DFT results

When Nb (Fm-3m) is calculated with PBEsol (remark: doubtful: the cell is unstable against strain in DFT), the elastic tensor component C11 is -26.04 GPa, the elastic tensor component C12 is 276.6 GPa and the elastic tensor component C44 is -63.60 GPa.